Neutral vanadium on the palladium site (site 3 of 4) in YV2Pd9 (space group P4/mmm, tetragonal) (24-atom supercell) was studied in DFT (PBEsol), where its max. displacement of host atoms equals 0.055 angstrom.
Au substituting for Sb in rhombohedral Sb (space group R-3m) (3.12% Au) was studied in optB88-vdW, where its near-Fermi-level density of states (DOS, window half-width ≈ 0.4 eV) equals 0.291 states/eV per atom.
Within DFT (PBEsol), vanadium incorporated on the chromium sublattice in C15 TiCr2 (sublattice concentration 1/16) is found to have a substitution energy E_sub of 0.1 eV.
Pb4Sn3S7 (space group Cm) was studied in DFT (PBEsol), where its theoretical energy gap between occupied and unoccupied states equals 0.000 eV.
Within DFT (PBEsol), AlGa3S4Se2 (space group Cm) is found to have a polycrystalline longitudinal sound velocity of 3.890 km s⁻¹, a polycrystalline transverse sound velocity of 2.308 km s⁻¹ and a Debye temperature from elastic constants of 262.1 K.
Within DFT (r2SCAN), a (1 1 0)-oriented surface of Fe5Co4 (space group I4/mmm, tetragonal) (slab thickness = 11.9 Å) is found to have a vacuum work function of 4.9 eV.
Within MACE-MPA-0 (machine-learned potential), a (10-11)-oriented surface of Co3Ge2 (space group R-3m, rhombohedral) (slab thickness = 16.6 Å) is found to have a surface energy of 1.4 J m-2.
IrRhPt4Al8 (space group P2/m) was studied in hybrid DFT (HSE06), where its formation energy equals -1.2 eV/atom.
A (11-20)-oriented surface of CaZnOS (space group P6_3mc, hexagonal) (slab thickness = 9.3 Å) was studied in DFT (r2SCAN), where its E_vac − E_CBM equals 2.0 eV.
Within PET-MAD-S 1.6+D3(BJ) (machine-learned potential), a (1 1 0)-oriented surface of NaBaHgBi (space group F-43m, cubic) (slab thickness = 14.1 Å) is found to have a surface energy of 0.5 J m-2.
Within DFT (PBEsol), tungsten incorporated on the zirconium sublattice in Zr2RhPt3Si4 (space group P-4m2, tetragonal) (sublattice concentration 1/8) is found to have a near-Fermi-level density of states (DOS, window half-width ≈ 0.4 eV) of 0.353 states/eV per atom.
Within MACE-MPA-0 (machine-learned potential), La4NiPd3Zn2 (space group Cm, monoclinic) is found to have a bulk modulus K of 64 GPa.
The (110) surface of FeRhCoGa (space group F-43m) (8.2 Å film) was studied in hybrid DFT (HSE06), where its vacuum work function equals 4.7 eV.
Within MACE-MPA-0 (machine-learned potential), Ti2Ru3Ga (space group P-3m1, trigonal) is found to have a G_VRH of 121.1 GPa, a polycrystalline Young's modulus (Hill) of 309.2 GPa, a C11 of 384.3 GPa, a C12 of 143.4 GPa, a C13 of 161.9 GPa and a C33 of 373.5 GPa.
Within hybrid DFT (HSE06), Al4Co4Ni4Cu3Ag (space group Immm) is found to have a near-Fermi-level density of states (DOS, window half-width ≈ 0.4 eV) of 0.327 states/eV per atom, a DOS spin polarization near EF of -6.16 % and a highest spin moment of any atom of 1.906 Bohr magnetons.
Within hybrid DFT (HSE06), a (1 1 0)-oriented surface of Sr2AgGa (space group P4/mmm, tetragonal) (slab thickness = 8.1 Å) is found to have a theoretical E_gap of 0.0 eV.